DFT results

DFT-r2SCAN run on triclinic NiAsO3 (P1) finished: shear modulus = 49 GPa, Young's modulus = 126 GPa
DFT-r2SCAN run on orthorhombic W2CoB2 (Immm) finished: shear modulus = 228 GPa, Young's modulus = 564 GPa
DFT-r2SCAN run on monoclinic InZr2Se4 (P2/m) finished: shear modulus = 18 GPa, Young's modulus = 46 GPa
r2SCAN+U run on Na2CoGeO4 (Pc) finished: shear modulus = 27 GPa, Young's modulus = 73 GPa